LiAl in Fd-3m, rearranged defect that began as O on Li's site; DFT (r2SCAN) (remark: a host atom left its site as it relaxed); defect relaxation volume (256-site supercell) 5.4 Å3; shortest defect–Al distance 1.80 Å; displacement of the O defect atom from its original site 2.31 Å
hafnium(IV) oxide in Pca2_1, F substituting for O next to Sr substituting for Hf (FO–SrHf), ground-state structure at each charge state q; hybrid DFT (HSE06) (remark: not checked against measurements); relaxation volume in charge state -3 with the Fermi level at the valence band maximum 16.3 Å3; charge-state -3 relaxation volume, Fermi level pinned to the conduction band edge 12.1 Å3; gradient of formation energy against tensile biaxial strain, (001) plane, charge -3, p-type limit (EF at VBM) -222 meV/%; first derivative of the defect formation energy with respect to tensile strain, [100] uniaxial stress, q = -3, Fermi level pinned at the top of the valence band -26 meV/%
theta-aluminum(III) oxide, Si substituting for Al next to Si substituting for Al (SiAl–SiAl), ground-state structure at each charge state q; hybrid DFT (HSE06) (remark: not checked against measurements); relaxation volume of the defect with charge 0 -1.8 Å3; formation energy sensitivity to equibiaxial tensile strain in the (001) plane for the defect with charge 0, ∂E_form/∂ε 85 meV/%; strain derivative of the defect formation energy under uniaxial tension along [100], charge state 0 -78 meV/%
wurtzite GaN in P63mc, Fe on Ga's site next to Li on Ga's site, in its lowest form at each charge; DFT (r2SCAN) (remark: not checked against measurements); relaxation volume in charge state -2 with the Fermi level at the valence band maximum 2.2 Å3; charge-state -2 relaxation volume, Fermi level pinned to the conduction band edge -9.3 Å3; gradient of formation energy against tensile biaxial strain, (001) plane, charge -2, p-type limit (EF at VBM) -3 meV/%; rate of change of the formation energy with uniaxial-stress tensile strain along [100], q = -2, Fermi energy at the valence band edge, lowest value over orientations -5 meV/%; formation energy change per unit tensile strain under [100] uniaxial stress, highest value over orientations, q = -2, EF at the valence band maximum 1 meV/%
rutile germanium(IV) oxide, Pd substituting for Ge (PdGe), ground-state structure at each charge state q; DFT (r2SCAN) (remark: not checked against measurements); relaxation volume of the defect with charge 0 4.0 Å3; formation energy sensitivity to equibiaxial tensile strain in the (001) plane for the defect with charge 0, ∂E_form/∂ε -38 meV/%; strain derivative of the defect formation energy under uniaxial tension along [100], charge state 0 -10 meV/%
columbium, substitutional Ta atom (TaNb); RPBE (remark: the same calculation in PBEsol missed its lab check); trace of the relaxation volume tensor 0.2 Å3; biaxial strain coefficient of the formation energy, (110) plane, tensile strain positive -1 meV/%; dE_f/dε (uniaxial stress ∥ [100], tensile ε > 0) -1 meV/%
gallium monoarsenide, Au substituting for Ga (AuGa), ground-state structure at each charge state q; hybrid DFT (HSE06) (remark: the spin is unsure); relaxation volume of the defect with charge 0 4.0 Å3; biaxial strain coefficient of the defect formation energy ((001) plane, tensile positive), lowest value over all orientations, charge state 0 -56 meV/%; upper bound over defect orientations of the formation energy change per unit tensile biaxial strain in the (001) plane, defect charge 0 -3 meV/%; minimum ∂E_form/∂ε over orientations, uniaxial tension along [110] with lateral relaxation, charge state 0 -65 meV/%; strain derivative of the defect formation energy for uniaxial stress along [110] (tensile strain positive), charge state 0, maximum over defect orientations 10 meV/%
rhombohedral lanthanum aluminium oxide in R-3c, N substituting for O next to Si substituting for Al (NO–SiAl), ground-state structure at each charge state q; DFT (r2SCAN) (remark: rough, as the host's stress is far from linear; not checked against measurements); relaxation volume in charge state +1 with the Fermi level at the valence band maximum -2.3 Å3; charge-state +1 relaxation volume, Fermi level pinned to the conduction band edge -3.3 Å3
α-quartz silicon(IV) oxide, Mg substituting for Si next to a H interstitial defect (Mg_Si–H_i), ground-state structure at each charge state q; DFT (r2SCAN) (remark: not checked against measurements); relaxation volume in charge state -1 with the Fermi level at the valence band maximum 18.2 Å3; charge-state -1 relaxation volume, Fermi level pinned to the conduction band edge 3.3 Å3; gradient of formation energy against tensile biaxial strain, (001) plane, charge -1, p-type limit (EF at VBM) -111 meV/%; rate of change of the formation energy with uniaxial-stress tensile strain along [100], q = -1, Fermi energy at the valence band edge, lowest value over orientations -72 meV/%; formation energy change per unit tensile strain under [100] uniaxial stress, highest value over orientations, q = -1, EF at the valence band maximum 0 meV/%
monoclinic ZrO2 in P21/c, F on O's site next to Ge on Zr's site, in its lowest form at each charge; DFT (r2SCAN) (remark: not checked against measurements); relaxation volume in charge state +1 with the Fermi level at the valence band maximum -1.0 Å3; charge-state +1 relaxation volume, Fermi level pinned to the conduction band edge -0.9 Å3; gradient of formation energy against tensile biaxial strain, (001) plane, charge +1, p-type limit (EF at VBM) 146 meV/%; first derivative of the defect formation energy with respect to tensile strain, [100] uniaxial stress, q = +1, Fermi level pinned at the top of the valence band 43 meV/%
4H-carborundum, S substituting for C next to Sc substituting for Si (SC–ScSi), ground-state structure at each charge state q; DD-r2SCAN (remark: not checked against measurements); relaxation volume in charge state +1 with the Fermi level at the valence band maximum 18.1 Å3; charge-state +1 relaxation volume, Fermi level pinned to the conduction band edge 18.5 Å3; gradient of formation energy against tensile biaxial strain, (001) plane, charge +1, p-type limit (EF at VBM) -673 meV/%; first derivative of the defect formation energy with respect to tensile strain, [100] uniaxial stress, q = +1, Fermi level pinned at the top of the valence band -269 meV/%
cubic boron monoarsenide in F-43m, Zn interstitial defect (Zn_i), in the lowest-energy configuration along its migration path; hybrid DFT (HSE06) (remark: not checked against measurements); relaxation volume in charge state +2 with the Fermi level at the valence band maximum 16.3 Å3; charge-state +2 relaxation volume, Fermi level pinned to the conduction band edge 14.2 Å3
cobalt disilicide in Fm-3m, O interstitial defect (O_i), other low-energy O position, 2 Si + 2 Co coordination, distance to nearest ideal Si site 1.33 Å; DFT (r2SCAN) (remark: rough, from a coarse k-mesh); trace of the relaxation volume tensor 10.0 Å3
β-gallium sesquioxide, Fe substituting for Ga next to a Li interstitial defect (Fe_Ga–Li_i), ground-state structure at each charge state q; DD-r2SCAN (remark: the pair may not be bound; not checked against measurements); relaxation volume in charge state +2 with the Fermi level at the valence band maximum 5.4 Å3; charge-state +2 relaxation volume, Fermi level pinned to the conduction band edge 19.8 Å3
zinc monoxide, Ag substituting for Zn next to an O vacancy defect (AgZn–VO), ground-state structure at each charge state q; DD-r2SCAN (remark: not checked against measurements); relaxation volume in charge state +1 with the Fermi level at the valence band maximum 11.6 Å3; charge-state +1 relaxation volume, Fermi level pinned to the conduction band edge 14.1 Å3; gradient of formation energy against tensile biaxial strain, (001) plane, charge +1, p-type limit (EF at VBM) -124 meV/%; rate of change of the formation energy with uniaxial-stress tensile strain along [100], q = +1, Fermi energy at the valence band edge, lowest value over orientations -46 meV/%; formation energy change per unit tensile strain under [100] uniaxial stress, highest value over orientations, q = +1, EF at the valence band maximum -28 meV/%
titanium in P6_3/mmc, diffusion of interstitial Ar, Ar adjacent to 6 Ti at the highest saddle of the three-dimensional diffusion path, with host Ti shifted out of lattice positions; DFT (r2SCAN) (remark: rough, from a coarse k-mesh); trace of the relaxation volume tensor 23.5 Å3
aluminium nitride, Sc substituting for Al next to Sc substituting for Al (ScAl–ScAl), ground-state structure at each charge state q; DD-r2SCAN (remark: not checked against measurements); relaxation volume in charge state -1 with the Fermi level at the valence band maximum 16.6 Å3; charge-state -1 relaxation volume, Fermi level pinned to the conduction band edge 9.6 Å3; gradient of formation energy against tensile biaxial strain, (001) plane, charge -1, p-type limit (EF at VBM) -477 meV/%; rate of change of the formation energy with uniaxial-stress tensile strain along [100], q = -1, Fermi energy at the valence band edge, lowest value over orientations -179 meV/%; formation energy change per unit tensile strain under [100] uniaxial stress, highest value over orientations, q = -1, EF at the valence band maximum -152 meV/%
zinc blende ZnS, Mn interstitial defect (Mn_i), in the lowest-energy configuration along its migration path; hybrid DFT (HSE06) (remark: not checked against measurements); relaxation volume in charge state +2 with the Fermi level at the valence band maximum 25.7 Å3; charge-state +2 relaxation volume, Fermi level pinned to the conduction band edge 46.0 Å3
disilicon dinitride oxide in Cmc2_1, Ag interstitial defect (Ag_i), in the lowest-energy configuration along its migration path; DFT (r2SCAN) (remark: not checked against measurements); relaxation volume of the defect with charge 0 11.0 Å3
CaF2 in Fm-3m, O on F's site next to a vacancy of F, in its lowest form at each charge; hybrid DFT (HSE06) (remark: not checked against measurements); relaxation volume of the defect with charge 0 1.2 Å3; biaxial strain coefficient of the defect formation energy ((001) plane, tensile positive), lowest value over all orientations, charge state 0 -20 meV/%; upper bound over defect orientations of the formation energy change per unit tensile biaxial strain in the (001) plane, defect charge 0 -4 meV/%; minimum ∂E_form/∂ε over orientations, uniaxial tension along [110] with lateral relaxation, charge state 0 -5 meV/%; strain derivative of the defect formation energy for uniaxial stress along [110] (tensile strain positive), charge state 0, maximum over defect orientations -1 meV/%
bixbyite diindium trioxide, Sn substituting for In next to an In vacancy defect (SnIn–VIn), ground-state structure at each charge state q; DD-r2SCAN (remark: not checked against measurements); relaxation volume in charge state -2 with the Fermi level at the valence band maximum 3.6 Å3; charge-state -2 relaxation volume, Fermi level pinned to the conduction band edge -7.8 Å3; biaxial strain coefficient of the defect formation energy ((001) plane, tensile positive), lowest value over all orientations, charge state -2, Fermi energy at the valence-band edge -51 meV/%; max. slope of formation energy vs. (001) biaxial tensile strain across orientational variants of the defect, q = -2, EF = VBM -24 meV/%; rate of change of the formation energy with uniaxial-stress tensile strain along [110], q = -2, Fermi energy at the valence band edge, lowest value over orientations -56 meV/%; formation energy change per unit tensile strain under [110] uniaxial stress, highest value over orientations, q = -2, EF at the valence band maximum 23 meV/%
diamond cubic Si in Fd-3m, As on Si's site next to S on Si's site, in its lowest form at each charge; hybrid DFT (HSE06); relaxation volume in charge state +1 with the Fermi level at the valence band maximum 3.5 Å3; charge-state +1 relaxation volume, Fermi level pinned to the conduction band edge 0.6 Å3; gradient of formation energy against tensile biaxial strain, (001) plane, charge +1, p-type limit (EF at VBM) -27 meV/%; rate of change of the formation energy with uniaxial-stress tensile strain along [110], q = +1, Fermi energy at the valence band edge, lowest value over orientations -72 meV/%; formation energy change per unit tensile strain under [110] uniaxial stress, highest value over orientations, q = +1, EF at the valence band maximum 47 meV/%
rutile tin(IV) oxide, Sc substituting for Sn (ScSn), ground-state structure at each charge state q; DD-r2SCAN (remark: not checked against measurements); relaxation volume of the defect with charge 0 3.4 Å3
gallium monophosphide, Si substituting for Ga next to Te substituting for P (SiGa–TeP), ground-state structure at each charge state q; hybrid DFT (HSE06) (remark: not checked against measurements); relaxation volume of the defect with charge 0 12.0 Å3; formation energy sensitivity to equibiaxial tensile strain in the (001) plane for the defect with charge 0, ∂E_form/∂ε -75 meV/%; minimum ∂E_form/∂ε over orientations, uniaxial tension along [110] with lateral relaxation, charge state 0 -50 meV/%; strain derivative of the defect formation energy for uniaxial stress along [110] (tensile strain positive), charge state 0, maximum over defect orientations -24 meV/%
zinc blende Si0.5Ge0.5 in F-43m, Tc substituting for Si (TcSi), ordered phase of the alloy, minimum-energy defect configuration at each q; hybrid DFT (HSE06) (remark: not checked against measurements); relaxation volume of the defect with charge 0 2.6 Å3; biaxial strain coefficient of the defect formation energy ((001) plane, tensile positive), lowest value over all orientations, charge state 0 -24 meV/%; upper bound over defect orientations of the formation energy change per unit tensile biaxial strain in the (001) plane, defect charge 0 -5 meV/%; minimum ∂E_form/∂ε over orientations, uniaxial tension along [110] with lateral relaxation, charge state 0 -12 meV/%; strain derivative of the defect formation energy for uniaxial stress along [110] (tensile strain positive), charge state 0, maximum over defect orientations -2 meV/%
trimolybdenum silicide in Pm-3n, Cl interstitial defect (Cl_i), lowest-energy site, Cl coordinated by 1 Si and 3 Mo; DFT (r2SCAN) (remark: rough, from a coarse k-mesh); trace of the relaxation volume tensor 20.6 Å3
hexagonal lanthanum sesquioxide in P-3m1, F substituting for O next to an O vacancy defect (FO–VO), ground-state structure at each charge state q; hybrid DFT (HSE06) (remark: the spin is unsure; not checked against measurements); relaxation volume in charge state -3 with the Fermi level at the valence band maximum 14.9 Å3; charge-state -3 relaxation volume, Fermi level pinned to the conduction band edge 12.4 Å3
rock-salt TaC in Fm-3m, interstitial F, in the lowest form on its migration path; RPBE (remark: not checked against measurements); trace of the relaxation volume tensor 14.1 Å3
ordered Hf0.5Zr0.5O2 in Pc, Sc substituting for Hf next to W substituting for Hf (ScHf–WHf), ordered phase of the alloy, minimum-energy defect configuration at each q; DFT (r2SCAN) (remark: not checked against measurements); relaxation volume in charge state +1 with the Fermi level at the valence band maximum -3.7 Å3; charge-state +1 relaxation volume, Fermi level pinned to the conduction band edge -1.6 Å3; gradient of formation energy against tensile biaxial strain, (001) plane, charge +1, p-type limit (EF at VBM) 56 meV/%; first derivative of the defect formation energy with respect to tensile strain, [100] uniaxial stress, q = +1, Fermi level pinned at the top of the valence band -15 meV/%
NbAl3 in I4/mmm, Cl migration by the interstitial mechanism, at the highest saddle for diffusion within the (001) plane, Cl next to 3 Al and 1 Nb; DFT (r2SCAN) (remark: rough, from a coarse k-mesh); trace of the relaxation volume tensor 25.5 Å3
zinc telluride, Sb substituting for Zn (SbZn), ground-state structure at each charge state q; hybrid DFT (HSE06) (remark: not checked against measurements); relaxation volume in charge state +1 with the Fermi level at the valence band maximum 28.7 Å3; charge-state +1 relaxation volume, Fermi level pinned to the conduction band edge 46.2 Å3; gradient of formation energy against tensile biaxial strain, (001) plane, charge +1, p-type limit (EF at VBM) -79 meV/%; first derivative of the defect formation energy with respect to tensile strain, [110] uniaxial stress, q = +1, Fermi level pinned at the top of the valence band -39 meV/%
gold dialuminide in Fm-3m, He interstitial defect (He_i), lowest-energy site, He coordinated by 8 Al and 6 Au; DFT (r2SCAN) (remark: rough, from a coarse k-mesh); trace of the relaxation volume tensor 3.3 Å3